Calculated properties

Bi2SeTe2, freestanding sheet, bilayer, 180° twist, Te on top of Te by DFT-LDA (remark: doubtful) -> ionization potential (IP) 5.75 eV
SbBiSeTe2, sheet, two layers, turned 180°, Te over Se by PBEsol+D3 (remark: doubtful) -> ionization potential (IP) 4.82 eV
WS2, sheet, two layers, turned 180°, S over a hollow by HSE06@PBE -> ionization potential (IP) 5.49 eV
gallium selenide, freestanding sheet, bilayer, 180° twist, Se above a hollow site by vdW-DF-cx -> ionization potential (IP) 5.44 eV
MoSeTe, sheet by DFT-LDA (remark: doubtful) -> ionization potential (IP) 4.99 eV
indium monotelluride, freestanding sheet, bilayer, 180° twist, Te on top of Te by r2SCAN meta-GGA -> ionization potential (IP) 5.43 eV
ZrSeTe, sheet by PBE+D3(BJ) (remark: doubtful) -> ionization potential (IP) 5.45 eV
WSTe, freestanding sheet by HSE06 hybrid DFT (remark: doubtful) -> ionization potential (IP) 4.68 eV
lead bromide, freestanding sheet, parallel-stacked bilayer with Br directly above non-interfacial Br by HSE06@PBE -> ionization potential (IP) 7.48 eV
ordered In0.5Ga0.5S0.5Se0.5, freestanding sheet by HSE06@PBE (remark: doubtful) -> ionization potential (IP) 6.38 eV
CoCl2, sheet, two layers, turned 180°, Cl over a deeper Cl by rev-vdW-DF2 -> ionization potential (IP) 6.39 eV
BiSbSTe2, freestanding sheet, parallel bilayer, Te-on-Sb stacking by HSE06@PBE (remark: doubtful) -> ionization potential (IP) 5.01 eV